orthorhombic Mg₂STe in Pmc2₁
functional: r²SCAN50
computed lowest direct bandgap: 5.402 eV

stannite Cu₂CdSnS₄, +0.5% uniaxial strain along [110]
functional: HSE06
computed lowest direct bandgap: 1.220 eV
strain energy per atom: 0.116 meV/atom
applied uniaxial stress (σ > 0 for tension): 0.383 GPa
experimental value: unstrained Cu2CdSnS4 (I-42m): band gap 1.37 eV